Calculated properties

Calculations on gaseous GeCpCl3⁻ (doublet, anion of: trichloro(cyclopentadienyl)germane) with ωB97X-D3(BJ) yield a lowest Hirshfeld spin population on one Cl atom of 0.07 and a highest Hirshfeld spin population on one Cl atom of 0.21.
Calculations on gaseous Zr(SiH3)Cl3⁻ (doublet, anion of: trichloro(silyl)zirconium) with ωB97X-D3(BJ) yield a lowest Hirshfeld spin population on one Cl atom of 0.03 and a highest Hirshfeld spin population on one Cl atom of 0.06.